| Compound | Case | Functional | Net spin on the atom (in its Voronoi cell) [electrons] | Net p spin on the atom (in its PAW sphere) [electrons] | Net d spin on the atom (in its PAW sphere) [electrons] |
|---|---|---|---|---|---|
| Si-I | B_Si-C_i pair, charge 0, spin 1/2, about C2v symmetry, nucleus: Si with 4 Si at 2.34 to 2.36 Å, 4.55 Å from the atom with the most spin, mean of 4 alike | HSE06 | 0.012 | 0.003 | 0.001 |